Calculated properties

formula & symmetry & theory & bulk modulus B [GPa] \\
\hline
GdCd2Sn & P4/mmm & DFT-r2SCAN & 63 \\